{"compound": "IrNi2S4", "space_group": "No. 74", "method": "r2SCAN", "magnetic moment at the Ir site [Bohr magnetons]": 0.09}